Computed values

compound; symmetry; method; remark; electron effective mass [m_e]; measured
BeCu2GeS4; C2; PBEsol+U; doubtful; 0.39; -
In4GaScN6; Pmm2; DFT (r2SCAN); -; 0.14; -
ordered Sn0.25Ge0.75SSe; P222; DFT (LDA); -; 0.36; -
ZnSiSbAs; I212121; DFT (LDA); -; 0.05; -
Ba2AuO2Br; R-3m; r2SCAN+D4; -; 0.64; -
BaCaZnBi2; Cmc2_1; DFT (r2SCAN); -; 0.26; -
Pt2AgS3; P-3m1; TPSS; doubtful; 0.15; -
SiO2; P1; mTASK; -; 0.59; SiO2 (amorphous): electron mass 0.5 m_e (film, tunnelling effective mass, thermally grown thin oxide, Fowler-Nordheim tunnelling)